Computed values

orthorhombic magnesium niobium oxide MgNb2O6 (Pbcn), holes by HSE06 + spin-orbit coupling => Seebeck coefficient at 600 K (doping 1e+18 per cm³) 819 μV/K, Seebeck coefficient at 600 K (doping 1e+19 per cm³) 621 μV/K, Seebeck coefficient at 600 K (doping 1e+20 per cm³) 423 μV/K, Seebeck coefficient at 600 K (doping 1e+21 per cm³) 227 μV/K
Bi4Nb2O11 (P-1), electrons by HSE06 + spin-orbit coupling => Seebeck coefficient at 600 K (doping 1e+18 per cm³) -686 μV/K, Seebeck coefficient at 600 K (doping 1e+19 per cm³) -487 μV/K, Seebeck coefficient at 600 K (doping 1e+20 per cm³) -289 μV/K, Seebeck coefficient at 600 K (doping 1e+21 per cm³) -90 μV/K
orthorhombic cesium gold telluride CsAuTe (Pmma), conduction-band electrons by HSE06 + spin-orbit coupling => Seebeck coefficient at 600 K (doping 1e+18 per cm³) -467 μV/K, Seebeck coefficient at 600 K (doping 1e+19 per cm³) -272 μV/K, Seebeck coefficient at 600 K (doping 1e+20 per cm³) -104 μV/K
C6H6CdN4O4 (P-1), electrons by HSE06 + spin-orbit coupling (remark: The electrons are so heavy that they may hop rather than move in bands, which the calculation assumes) => Seebeck coefficient at 600 K (doping 1e+18 per cm³) -732 μV/K, Seebeck coefficient at 600 K (doping 1e+19 per cm³) -534 μV/K, Seebeck coefficient at 600 K (doping 1e+20 per cm³) -335 μV/K, Seebeck coefficient at 600 K (doping 1e+21 per cm³) -128 μV/K
Ruddlesden-Popper Sr2ZrO4 (I4/mmm), holes by r2SCAN + spin-orbit coupling => Seebeck coefficient at 600 K (doping 1e+18 per cm³) 749 μV/K, Seebeck coefficient at 600 K (doping 1e+19 per cm³) 551 μV/K, Seebeck coefficient at 600 K (doping 1e+20 per cm³) 355 μV/K, Seebeck coefficient at 600 K (doping 1e+21 per cm³) 173 μV/K
triclinic calcium lanthanum copper sulfide CaLa4Cu6S10 (P-1), conduction-band electrons by HSE06 + spin-orbit coupling => Seebeck coefficient at 600 K (doping 1e+18 per cm³) -680 μV/K, Seebeck coefficient at 600 K (doping 1e+19 per cm³) -482 μV/K, Seebeck coefficient at 600 K (doping 1e+20 per cm³) -287 μV/K, Seebeck coefficient at 600 K (doping 1e+21 per cm³) -110 μV/K
rhombohedral calcium lanthanum bismuth telluride CaLaBiTe (R3m), holes by HSE06 + spin-orbit coupling => Seebeck coefficient at 600 K (doping 1e+18 per cm³) -84 μV/K, Seebeck coefficient at 600 K (doping 1e+19 per cm³) 70 μV/K, Seebeck coefficient at 600 K (doping 1e+20 per cm³) 128 μV/K
rhombohedral BiAlO3 (R3c), holes by HSE06 + spin-orbit coupling => Seebeck coefficient at 600 K (doping 1e+18 per cm³) 801 μV/K, Seebeck coefficient at 600 K (doping 1e+19 per cm³) 603 μV/K, Seebeck coefficient at 600 K (doping 1e+20 per cm³) 405 μV/K, Seebeck coefficient at 600 K (doping 1e+21 per cm³) 213 μV/K